Simulation summary

Ru2Ir in C2/m | r2SCAN | distance between nearest ruthenium atoms 2.63 Å | shortest Ru–Ir bond length 2.65 Å
SrAl2Si2 in P63/mmc, #194 | r2SCAN | elastic modulus c11 131 GPa | elastic modulus c12 38.4 GPa | elastic modulus c13 30.3 GPa | elastic modulus c33 110 GPa | elastic modulus c44 30.5 GPa